Computed values

r²SCAN gives a (100)-oriented surface of MgP2 (space group Pna21) an ionization potential of 4.63 eV. r²SCAN predicts that a (001)-oriented surface of Hg3FeO6 (space group P-1) has an ionization potential of 6.25 eV.